First-principles data

Formula	System	Theory	Remark	Result
m-ZrO2(001) with 7.5 bridging OH nm⁻², after Cl substitution of 1.9 OH nm⁻²	surface area of 1.07 nm² per cell	r2SCAN+rVV10	from a provisional projection	mean Cl-Zr ICOHP (added Cl bonded to 2 Zr) -2.75 eV; mean Cl-Zr bond order ICOBI (added Cl bonded to 2 Zr) 0.44
amorphous SiO2 with 4.1 OH/nm²	band of the antisymmetric deformation of CH3 bonded to C (mixed with the antisymmetric deformation of CH3 bonded to N; scissor of CH2 bonded to C and N; 5 modes per cell) at the reacting site before the step (O)2Hf(NEtMe)2* + H2O → (O)2Hf(NEtMe)(OH)* + HNEtMe (earlier: Hf(NEtMe)4 binds at O-H and loses NEtMe as HNEtMe, then the grafted group loses NEtMe as HNEtMe to another O-H), in-plane cell area of 1.5 nm²	PBEsol	such values missed their lab check in r2SCAN+rVV10; one small patch, and a learned potential made the glass	harmonic wavenumber (intensity-weighted mean) 1421 cm-1
bare Ir(111) substrate	ordered monolayer of the alcohol C18H38O (R-OH → RO* + ½ H2, R = octadecyl), areal density 3.93 nm⁻², 1-molecule supercell	optB88-vdW on rev-vdW-DF2 geometries	this kind of calculation missed its lab check; such changes were mostly too negative; noisy by about 0.05 eV	change in work function on coating -1.22 eV
zinc-blende Si0.5Ge0.5	Mn at the Si position, an ordered alloy, charge -1, spin 2, about Cs symmetry, nucleus: Ge with 3 Si at 2.36 to 2.40 Å and 1 Mn at 2.47 Å, 2.47 Å from the atom with the most spin, mean of 2 alike	PBEsol on HSE06 geometries	may be spin-contaminated; the isotropic part lacks core polarization	isotropic ⁷³Ge hyperfine coupling a 6.67 MHz; axial ⁷³Ge hyperfine coupling b (A∥ = a + 2b) 0.34 MHz
[Pd(C3H4N2)2(H2O)2]2+ (solvent: water)	square planar, singlet, ligand bound by 2 ring N, protonated at ring N ×2; ligand, in any protonation state: imidazole	ωB97M-V/SMD//B3LYP-D4 with 12 explicit outer waters	a structure keeps a stray imaginary mode	total intrinsic atomic orbital charge on the outer waters 0.48 e
near-interface hydrogen interstitial in a-HfO2/ML-WSe2	0.4 Å into the monolayer WSe2 from interface 2, bonded to 1 O at charge +1, bonded to 2 Hf at charge -1, Fermi level at the VBM of monolayer WSe2, against H2 molecules	HISS	one site in one model; not checked against measurements	formation energy (charge +1) -1.60 eV
zircon-type ZrSiO4	Co at the Si position	DD-RSH-CAM	this charge state isn't settled	distance from the Co atom to its nearest neighbour, O (charge +3) 1.76 Å; displacement of the Co atom from the lattice site (charge +3) 1.71 Å; distance from the Co atom to its nearest neighbour, O (charge 0) 1.73 Å; displacement of the Co atom from the lattice site (charge 0) 0.00 Å; distance from the Co atom to its nearest neighbour, O (charge -1) 1.80 Å; displacement of the Co atom from the lattice site (charge -1) 0.00 Å
pristine surface of amorphous HfO2	surface Hf atom (bonded to 5 O, and to F of the adsorbate; 1.7 Å below the adsorbate-free surface's top heavy atom) beside reacted HF (split into F (on Hf) and H (on O)), surface coverage 0.84 nm⁻²	PBEsol ΔSCF on r2SCAN+rVV10 geometries	its lab check passed, but had no case like this; one small patch, and a learned potential made the glass; other products may be lower; less sure for a transition metal in a compound	core-level Hf 4f7/2 binding-energy shift (relative to the substrate's own line) 0.31 eV
Al2O3 on (0001) GaN	Ga atom (bonded to 3 N at 1.95 to 1.97 Å and 1 O at 1.96 Å; 5.3 Å from the defect's centre; 0.8 Å into the GaN from the interface at the Ga face (0001) of GaN) at a Ga vacancy (charge 0; spin moment 3 μB; 6.1 Å into the GaN from the interface at the Ga face (0001) of GaN) in a stack	PBEsol ΔSCF on HSE06 geometries	atoms' shifts narrowly missed their lab check; one small model of the interface; the glass has partly ordered	initial-state part of the Ga 2p shift (relative to the same atom without the defect) 0.00 eV; final-state (screening) part of the Ga 2p shift (relative to the same atom without the defect) -0.09 eV
HfO2/SiO2 gate stack on Si(001)	O atom (bonded to 1 B at 1.36 Å and 1 Si at 1.67 Å with an angle of 136°; bonded to the added B; 0.3 Å into the Si from the Si/SiO2 interface at the channel's upper face) at a Si dangling bond (backed by two Si and one O) with B in place of the Si (charge 0; 1.0 Å into the Si from the Si/SiO2 interface at the channel's upper face) in a stack	r2SCAN ΔSCF on HSE06 geometries	atoms' shifts narrowly missed their lab check; one small model of the interface; includes this model's interface dipole	core-level O 1s binding-energy shift (relative to the mean line inside the amorphous SiO2 on the channel's upper face without the defect) -0.62 eV
P63mc GaN containing 1.2×10²¹ cm⁻³ of Mn_Ga substitutional defects (2.78% of Ga sites)	neutral dopants in a periodic supercell, lattice constants fixed at the undoped r2SCAN values, 3m site symmetry, without SOC	r2SCAN	not checked against measurements	magnetic moment per dopant 4 μB; magnetic moment on Mn 3.70 μB; magnetic moment on Mn's neighbors -0.05 μB
substitutional carbon (C_O) with additional hydrogen near the a-HfO2/a-InGaZn4O7 heterointerface	in the amorphous HfO2, 0.2 Å away from interface 1	HSE06	one site in one model; the passivant doesn't stay bonded at the defect	net spin moment (charge state +7) 0.00 μB